Simulation summary

When (100)-(2×1) Si0.5Ge0.5 with a single Cl on each dimer atom, after trading 6.5 Cl per nm² for F (1.23 nm² supercell) is calculated with HSE06//r2SCAN+rVV10 (remark: a rebuilt layer, which a real surface needn't reach; one random arrangement of the alloy; r2SCAN+rVV10 missed its lab check on level shifts), the E_v of the slab's upper half relative to E_vac is -6.03 eV and the CBM of the slab's upper half vs. vacuum is -5.11 eV. We ran HSE06 (partly with r2SCAN force constants) + T-matrix on Pt incorporated on the C sublattice in zincblende carborundum (q = +1, 1 unpaired spin) (remark: not checked against measurements; the defect's scattering is probably a little low; a weak resonance can come from the cell's size; leaves out scattering by the defect's spin or reorientation; from a small supercell, whose images affect the defect strongly) and found that its ν_res for phonon scattering is 2.6 THz. We ran ωB97X-D3(BJ) on the WH(O)2Cl···AlH2Cl product complex formed by gas-phase ligand exchange between WO2Cl2 and AlH3 (total electron spin 0) and found that its entropy with respect to the infinitely separated reactants (298 K, 1 bar) is -147.9 J/(mol K), its O–Al bond length (additional bond between the reactants) is 1.87 angstrom, its Mayer bond order of the additional O–Al bond between the two reactants is 0.65 and its total Hirshfeld charge of the reactant 1 fragment is -0.02 e. We ran r²SCAN on Ga on Al's site in alpha-AlF3 [R-3c] and found that its distance between Ga and its nearest neighbor F in the -2 charge state is 2.05 angstrom and its distance of the Ga atom from the lattice site, charge -2 is 0.72 angstrom. When Zn and Ta co-doped wurtzite AlN (25% and 12.5% of cation sites, respectively) (zero external stress, random alloy modelled by one Al30Zn12Ta6N48 SQS) is calculated with LDA, the stiffened longitudinal acoustic velocity along c is 7.61 km/s. We ran transition-state theory with Eckart tunneling on PW6B95-D3(BJ)//ωB97X-D3(BJ) on the gas-phase abstraction Cu(iPr-amd) + CH3 → Cu(CH3CH(CH2)NC(CH3)NCH(CH3)CH3) + CH4 (iPr-amd: N,N'-diisopropylacetamidinate) (remark: not checked against measurements; the pair may be trapped as a complex) and found that its log₁₀ of the rate coefficient in cm³ molecule⁻¹ s⁻¹ at 100 °C in the high-pressure limit is -17.1, its log₁₀ of the rate coefficient in cm³ molecule⁻¹ s⁻¹ at 200 °C in the high-pressure limit is -16.6, its log₁₀ of the rate coefficient in cm³ molecule⁻¹ s⁻¹ at 300 °C in the high-pressure limit is -16.2 and its log₁₀ of the rate coefficient in cm³ molecule⁻¹ s⁻¹ at 400 °C in the high-pressure limit is -15.9. We ran ωB97M-V//r2SCAN+rVV10 on the reaction Hf* + H(Me2amd)(g) → Hf(Me2amd)* + H* (on O) (Me2amd = N,N'-dimethylacetamidinate) at a top Hf atom (originally bonded to 5 O) on amorphous HfO2 with an unpassivated surface (1.19 nm² supercell) (remark: not checked against measurements; one patch of a glass that a learned potential made) and found that its reaction energy of ligand uptake is -2.80 eV. We ran B2GP-PLYP-D3(BJ)//ωB97X-D3(BJ) on the gas-phase dissociation SiCl2(NHMe2) → SiCl(NHMe2) + Cl (remark: not checked against measurements) and found that its energy required to break the bond at T = 0 K is 4.42 eV. When the [PbCl3]⁻ anion in water (trigonal-pyramidal geometry, singlet state) is calculated with ωB97M-V/SMD//B3LYP-D4 with no outer waters, the Wiberg bond index (WBI) between Pb and Cl is 0.57. We ran r2SCAN ΔSCF on r2SCAN+rVV10 geometries on a C atom (in a molecule with no bond to the surface; bonded to 3 H and O; one of 3 alike) of intact adsorbed SiPh(OMe)3 on amorphous SiO2 with a surface OH density of 4.1 nm⁻² (surface concentration Γ = 0.69 nm⁻²) (remark: its lab check passed, but had no case like this; one small patch, and a learned potential made the glass; the surface is metastable, as it has a lower form) and found that its C 1s XPS peak position on a binding-energy scale zeroed at the adsorbate-free surface's vacuum level and calibrated with one measured line is 292.20 eV. We ran LC-ωPBE-D3(BJ)/SMD//B3LYP-D4 on the aqueous cleavage of the Ge-O bond of Ge(OH)3-OGe(OH)3 (a cluster model of GeO2) by HBr (3 further explicit waters, etchant at 1 mol/L, its parts already together, associative path) (remark: this method missed its lab check) and found that its effective activation Gibbs energy at 25 °C (maximum rise above the lowest preceding minimum, reactants included) is 43.9 kJ/mol and its common logarithm of the transition-state theory (TST) rate per bond per second with 1 molar pre-associated etchant at 25 °C is 5.1. We ran r2SCAN-D4//PBE0-D3(BJ) on the gas-phase reaction Zr(NMe2)3(hmds) → Zr(NMe2)3 + hmds (hmds: bis(trimethylsilyl)amido) (remark: not checked against measurements) and found that its bond dissociation energy at 298 K (as an enthalpy) is 428.5 kJ/mol.